Calculated properties

crystal  space group  system  method  remark  result
Si(001)-2×1 surface with a single subsurface Ge atom beneath the reactive site, otherwise clean  -  reaction SiH2Cl* → SiH2* + Cl* (decomposition of an adsorbed fragment; the group's Cl moves to a surface Si atom that is three or more bonds from its site, and its Si atom bonds to a surface Si atom that is two bonds from its site) at the two atoms of one dimer (Si-SiH2Cl and Si-Cl), 2.36 nm² supercell  r2SCAN+rVV10  not checked against measurements; a state with two lone dangling bonds may have a lower, spin-polarized form  reaction energy -0.73 eV
Si(100)-(2×1), with one H on each dimer atom  -  etch step F2(g) → F (on a further Si) + F (on its neighbour Si), with the surface's Si-Si parted (the first reaction of F2 near the Si-Si dimer bond of (*Si)2(*SiH)SiH; doped with As; As in place of a subsurface Si, two bonds from the site), 1.18 nm² cell  r2SCAN+rVV10  not checked against measurements  reaction energy (from the separated reactants to the product) -6.49 eV
V_O + H near the interface of a-SiO2 on a-InGaZnO4 (model 2)  -  at a depth of 1.7 Å in amorphous SiO2 from interface 1  r2SCAN  one site in one model; includes a wider rearrangement of the stack; the passivant doesn't stay bonded at the defect; binding against interstitial H probably comes from the glass's unlike sites, not an attraction; an unsure charge correction; not checked against measurements  binding energy (positive if bound) relative to interstitial H 5.0 Å into the amorphous SiO2 (Fermi level at mid-gap of amorphous InGaZnO4) 1.64 eV
In on Hf's site near the interface of amorphous HfO2 on amorphous InGaZn4O7  -  0.7 Å into the amorphous HfO2 from interface 1, at a site bonded to 5 O  HSE06  one site in one model; a metastable level; this method missed its lab check  transition level above valence band of amorphous InGaZn4O7 (+1/0) 1.64 eV; transition level below conduction band of amorphous InGaZn4O7 (+1/0) 0.84 eV; transition level above valence band of amorphous HfO2 (+1/0) 1.36 eV; transition level below conduction band of amorphous HfO2 (+1/0) 4.19 eV; transition level above valence band of amorphous InGaZn4O7 (0/-1) 1.44 eV; transition level below conduction band of amorphous InGaZn4O7 (0/-1) 1.04 eV
reaction Ru(CH2CHCHCH2)(PhEt)* + O* → Ru(CH2CHCHCH2)* + cyclo[C(CH2CH3)(O)CHCHCHCHCH]* on Ru(0001)  -  PhEt: ethylbenzene  rev-vdW-DF2  this method missed its lab check; the path may rise further; only an estimate, as no saddle converged  activation barrier from the separately adsorbed reactants 1.77 eV
the gas-phase silylation MoF6 + Si2H6 → Mo(SiH3)F5 + SiH3F  -  -  PBE0-D3(BJ)//ωB97X-D3(BJ)  not checked against measurements  reaction enthalpy at 298 K -33.1 kJ/mol
amorphous 1:1:2 indium-gallium-zinc oxide  -  In atom (bonded to 6 O; 3.75 Å from the defect) at an O vacancy (charge 0; the missing O was bonded to 1 In and 3 Zn; nearest metals In at 1.6 Å, Zn at 1.8 Å, Zn at 2.3 Å, Zn at 2.4 Å and Ga at 3.6 Å)  r2SCAN  not checked against measurements; a learned potential made the glass; with the core hole its sign may differ  initial-state In 1s binding-energy shift (relative to its element's mean in the defect-free film) 0.17 eV; initial-state In 1s binding-energy shift (relative to the same atom without the defect) 0.14 eV
hexagonal gallium mononitride  -  substitutional Ni impurity at the Ga site (Ni(Ga)), charge -1, spin 1, about C1 symmetry, nucleus: N with 3 Ga at 1.90 to 1.92 Å and 1 Ni at 2.01 Å, 2.01 Å from the atom with the most spin, the lower in isotropic coupling's size of 2 such  PBEsol on HSE06 geometries  -  isotropic ¹⁴N hyperfine coupling a 6.93 MHz; axial ¹⁴N hyperfine coupling b (A∥ = a + 2b) 2.42 MHz; quadrupole coupling eQVzz/h of ¹⁴N -0.67 MHz; net spin on the atom (in its Voronoi cell) 0.110 electrons
elemental tantalum (Ta)  Im-3m, no. 229  90° (pure edge) dislocation with a ⟨100⟩-type Burgers vector, b = ⟨100⟩, line direction ⟨011⟩, slip plane (011), periodic dislocation dipole, core separation 23 Å  RPBE on PBEsol geometries  not checked against measurements  line energy (core and elastic parts) 1.416 eV/Å
free pair of neutral selenium and iodine atoms  -  lowest state found, referenced to the free atoms  scalar-relativistic r2SCAN  not checked against measurements  interaction energy (0.3 Å apart) 10599.1 eV; interaction energy (0.35 Å apart) 7213.3 eV; interaction energy (0.4 Å apart) 5044.3 eV; interaction energy (0.45 Å apart) 3554.5 eV; interaction energy (0.5 Å apart) 2587.4 eV; interaction energy (0.6 Å apart) 1477.5 eV
underdense amorphous InGaZnO4 of density 4.75 g/cm³  -  O atom (neighbours Zn at 1.95 Å (which has 3 O), Zn at 2.09 Å (3 O), In at 2.15 Å (5 O), In at 2.18 Å (5 O); 2.77 Å from the defect) at an O vacancy holding one H (charge -1; as H on metal; the missing O was bonded to 1 In and 3 Zn; nearest metals Zn at 1.7 Å, In at 2.0 Å, Zn at 2.3 Å, Zn at 3.1 Å and Zn at 3.2 Å)  HSE06 on r2SCAN geometries  such values missed their lab check; a learned potential made the glass; it may ionize in a larger cell; metals trap two of the electrons, and in HSE06 such forms are almost never as stable as charge +1; the sign means little, as η is near 1  quadrupole coupling C_Q of ¹⁷O 2.17 MHz; field-gradient asymmetry η 0.97
gaseous Si(O)H  -  name: hydridooxosilicon  binary-encounter-Bethe (BEB) theory on Hartree-Fock orbitals with an ωB97M-V threshold  not checked against measurements  total electron-impact ionization cross section at 70 eV 4.89 Å²; total electron-impact ionization cross section at 100 eV 4.77 Å²; total electron-impact ionization cross section at 200 eV 3.81 Å²; total electron-impact ionization cross section at 500 eV 2.25 Å²; total electron-impact ionization cross section at 1000 eV 1.36 Å²